Computed values

DFT-r2SCAN run on V3O7 (trivanadium heptoxide) (C2, monoclinic), (001) surface (remark: perhaps lowered by a distortion) finished: specific surface energy = 0.54 J/m2
DFT-r2SCAN run on Ra9Pd6O2 (R-3), (02-21) surface finished: specific surface energy = 0.44 J/m2
DFT-r2SCAN run on GeS2 (I-42d), (110) surface finished: specific surface energy = 0.05 J/m2
DFT-r2SCAN run on (105)-oriented Ba3Ca4H12BrCl surface (I4mm, tetragonal) finished: specific surface energy = 0.40 J/m2
DFT-r2SCAN run on Bi2PtO4 (P4/ncc), (100) surface finished: specific surface energy = 0.54 J/m2
r2SCAN+rVV10 run on zirconium vanadium bromide (Zr6VBr11) (P-1, triclinic), (10-1) surface finished: specific surface energy = 0.24 J/m2
DFT-r2SCAN run on BaAg35 intermetallic (P-6m2, hexagonal), (20-21) surface finished: specific surface energy = 0.79 J/m2
r2SCAN+D4 run on ZrSb3 (Pmc21), (010) surface finished: specific surface energy = 0.26 J/m2
DFT-r2SCAN run on Ni3OsAs4Se4 (P1), (100) surface, no spin finished: specific surface energy = 0.54 J/m2
DFT-r2SCAN run on MnGa15As15Se (R3m), (10-10) surface finished: specific surface energy = 0.92 J/m2
DFT-PBEsol run on (30-31)-oriented delta-molybdenum mononitride surface (P63mc, hexagonal) finished: specific surface energy = 2.54 J/m2
DFT-PBEsol run on KLaO(CO3) (P-6m2, hexagonal), (10-10) surface finished: specific surface energy = 0.47 J/m2